Compound & Space group & System & Functional & Result \\
\hline
intermetallic La$_4$Au$_2$Ag$_3$ & P-3m1 & (11-20) face, 10.2 Å thick layer & PBEsol & density of states within about 0.2 eV of the Fermi level 0.991 states/eV per atom \\
Ca$_2$ZnNAs & P2$_1$/m & - & PET-MAD-S 1.6 (machine-learned potential) & shear modulus (Hill average) 41.47 GPa; Young's modulus (Hill average) 102.1 GPa; Poisson's ratio (Hill average) 0.231; longitudinal speed of sound in a polycrystal 5.451 km/s; transverse speed of sound in a polycrystal 3.222 km/s; elastic Debye temperature 394.9 K \\
NpPt & Cmcm & (010) surface, 5.1 Å film & LDA & surface energy 1.4 J/m² \\
intermetallic Mg$_3$Y$_3$IrPt$_2$ & P31m & V$_{\mathrm{Pt}}$ (q = 0), 27-atom supercell & PBEsol & density of states within about 0.4 eV of the Fermi level 0.696 states/eV per atom \\